DFT results

crystal & system & method & remark & diffusion barrier for 10 Å of travel starting at the global-minimum site [eV] \\
\hline
an extra Li atom in amorphous GeO2 & charge +1, mean over cells & DD-PBE0 on r2SCAN geometries & not checked against measurements; a learned potential made the glass & 0.81 \\
an extra Mg atom in amorphous InGaZnO4 & charge +2, mean over cells & PBEsol on r2SCAN geometries & not checked against measurements; a learned potential made the glass & 2.24 \\